Simulation summary

With binary-encounter-Bethe (BEB) theory on G0W0 levels//ωB97X-D3(BJ), we obtain for gaseous MoClBr3 (name: tribromochloromolybdenum) (remark: not checked against measurements) an electron-impact ionization rate constant (Maxwellian EEDF, T_e = 2 eV) of 6.5e-16 m³/s, an electron-impact ionization rate constant (Maxwellian EEDF, T_e = 3 eV) of 5.4e-15 m³/s, an electron-impact ionization rate constant (Maxwellian EEDF, T_e = 5 eV) of 3.4e-14 m³/s and an electron-impact ionization rate constant (Maxwellian EEDF, T_e = 10 eV) of 1.7e-13 m³/s.

With binary-encounter-Bethe (BEB) theory on G0W0 levels//ωB97X-D3(BJ), we obtain for gaseous MnS (name: manganese monosulfide) (remark: not checked against measurements) an electron-impact ionization rate constant (Maxwellian EEDF, T_e = 2 eV) of 9.7e-16 m³/s, an electron-impact ionization rate constant (Maxwellian EEDF, T_e = 3 eV) of 5.4e-15 m³/s, an electron-impact ionization rate constant (Maxwellian EEDF, T_e = 5 eV) of 2.4e-14 m³/s and an electron-impact ionization rate constant (Maxwellian EEDF, T_e = 10 eV) of 9.1e-14 m³/s.

With binary-encounter-Bethe (BEB) theory on G0W0 levels//ωB97X-D3(BJ), we obtain for gaseous TaH2F (name: fluorodihydridotantalum) (remark: not checked against measurements) an electron-impact ionization rate constant (Maxwellian EEDF, T_e = 2 eV) of 4.8e-16 m³/s, an electron-impact ionization rate constant (Maxwellian EEDF, T_e = 3 eV) of 2.9e-15 m³/s, an electron-impact ionization rate constant (Maxwellian EEDF, T_e = 5 eV) of 1.5e-14 m³/s and an electron-impact ionization rate constant (Maxwellian EEDF, T_e = 10 eV) of 6.4e-14 m³/s.

With binary-encounter-Bethe (BEB) theory on G0W0 levels//ωB97X-D3(BJ), we obtain for gaseous TaF4(NCO) (name: tetrafluoro(isocyanato)tantalum) (remark: not checked against measurements) an electron-impact ionization rate constant (Maxwellian EEDF, T_e = 2 eV) of 5.3e-17 m³/s, an electron-impact ionization rate constant (Maxwellian EEDF, T_e = 3 eV) of 7.5e-16 m³/s, an electron-impact ionization rate constant (Maxwellian EEDF, T_e = 5 eV) of 7.7e-15 m³/s and an electron-impact ionization rate constant (Maxwellian EEDF, T_e = 10 eV) of 5.7e-14 m³/s.

Calculations on gaseous GeH2(OMe) (name: dihydrido(methoxo)germanium) with binary-encounter-Bethe (BEB) theory on G0W0 levels//ωB97X-D3(BJ) (remark: not checked against measurements) yield an electron-impact ionization rate constant (Maxwellian EEDF, T_e = 2 eV) of 3.1e-16 m³/s, an electron-impact ionization rate constant (Maxwellian EEDF, T_e = 3 eV) of 2.2e-15 m³/s, an electron-impact ionization rate constant (Maxwellian EEDF, T_e = 5 eV) of 1.3e-14 m³/s and an electron-impact ionization rate constant (Maxwellian EEDF, T_e = 10 eV) of 6.7e-14 m³/s.

With binary-encounter-Bethe (BEB) theory on G0W0 levels//ωB97X-D3(BJ), we obtain for gaseous MoF5(NH2) (name: amidopentafluoromolybdenum) (remark: not checked against measurements) an electron-impact ionization rate constant (Maxwellian EEDF, T_e = 2 eV) of 5.4e-17 m³/s, an electron-impact ionization rate constant (Maxwellian EEDF, T_e = 3 eV) of 7.6e-16 m³/s, an electron-impact ionization rate constant (Maxwellian EEDF, T_e = 5 eV) of 7.7e-15 m³/s and an electron-impact ionization rate constant (Maxwellian EEDF, T_e = 10 eV) of 5.7e-14 m³/s.

Calculations on gaseous V(OMe)4 (name: tetramethoxovanadium) with binary-encounter-Bethe (BEB) theory on Hartree-Fock orbitals with an ωB97M-V threshold (remark: not checked against measurements) yield an electron-impact ionization rate constant (Maxwellian EEDF, T_e = 2 eV) of 2.9e-16 m³/s, an electron-impact ionization rate constant (Maxwellian EEDF, T_e = 3 eV) of 2.5e-15 m³/s and an electron-impact ionization rate constant (Maxwellian EEDF, T_e = 5 eV) of 1.8e-14 m³/s.

With binary-encounter-Bethe (BEB) theory on Hartree-Fock orbitals with an ωB97M-V threshold, we obtain for gaseous Sn(OH)(iPr-amd) (name: (N,N'-diisopropylacetamidinato)(hydroxo)tin) (remark: not checked against measurements) an electron-impact ionization rate constant (Maxwellian EEDF, T_e = 2 eV) of 1e-15 m³/s, an electron-impact ionization rate constant (Maxwellian EEDF, T_e = 3 eV) of 6.6e-15 m³/s, an electron-impact ionization rate constant (Maxwellian EEDF, T_e = 5 eV) of 3.9e-14 m³/s and an electron-impact ionization rate constant (Maxwellian EEDF, T_e = 10 eV) of 2e-13 m³/s.

Calculations on gaseous BCl2 (name: boron dichloride) with binary-encounter-Bethe (BEB) theory on G0W0 levels//ωB97X-D3(BJ) (remark: not checked against measurements) yield an electron-impact ionization rate constant (Maxwellian EEDF, T_e = 2 eV) of 2e-16 m³/s, an electron-impact ionization rate constant (Maxwellian EEDF, T_e = 3 eV) of 1.6e-15 m³/s, an electron-impact ionization rate constant (Maxwellian EEDF, T_e = 5 eV) of 1.1e-14 m³/s and an electron-impact ionization rate constant (Maxwellian EEDF, T_e = 10 eV) of 5.9e-14 m³/s.

Calculations on gaseous ZrClBr3 (name: tribromochlorozirconium) with binary-encounter-Bethe (BEB) theory on G0W0 levels//ωB97X-D3(BJ) (remark: not checked against measurements) yield an electron-impact ionization rate constant (Maxwellian EEDF, T_e = 2 eV) of 4.8e-16 m³/s, an electron-impact ionization rate constant (Maxwellian EEDF, T_e = 3 eV) of 4.5e-15 m³/s, an electron-impact ionization rate constant (Maxwellian EEDF, T_e = 5 eV) of 3.1e-14 m³/s and an electron-impact ionization rate constant (Maxwellian EEDF, T_e = 10 eV) of 1.5e-13 m³/s.

With binary-encounter-Bethe (BEB) theory on G0W0 levels//ωB97X-D3(BJ), we obtain for gaseous TaBr5 (name: tantalum pentabromide) (remark: not checked against measurements) an electron-impact ionization rate constant (Maxwellian EEDF, T_e = 2 eV) of 8.4e-16 m³/s, an electron-impact ionization rate constant (Maxwellian EEDF, T_e = 3 eV) of 7.1e-15 m³/s, an electron-impact ionization rate constant (Maxwellian EEDF, T_e = 5 eV) of 4.4e-14 m³/s and an electron-impact ionization rate constant (Maxwellian EEDF, T_e = 10 eV) of 2.1e-13 m³/s.

Calculations on gaseous WOCl4(py) (name: tetrachlorooxo(pyridine)tungsten) with binary-encounter-Bethe (BEB) theory on G0W0 levels//ωB97X-D3(BJ) (remark: not checked against measurements) yield an electron-impact ionization rate constant (Maxwellian EEDF, T_e = 2 eV) of 6.7e-16 m³/s, an electron-impact ionization rate constant (Maxwellian EEDF, T_e = 3 eV) of 6.1e-15 m³/s, an electron-impact ionization rate constant (Maxwellian EEDF, T_e = 5 eV) of 4.3e-14 m³/s and an electron-impact ionization rate constant (Maxwellian EEDF, T_e = 10 eV) of 2.3e-13 m³/s.